Simulation summary

- boundary diffusion of W in hcp Ru along the (112̄3)[11̄00] symmetric tilt boundary: DFT-r2SCAN (remark: this method missed its lab check) energy barrier for migration along [11̄00] of the pair formed by W on a Ru site and a Ru vacancy 1.35 eV, energy barrier for migration along [112̄2̄] of the pair formed by W on a Ru site and a Ru vacancy 1.35 eV, Em of the W interstitial/interstitialcy along [11̄00] 1.01 eV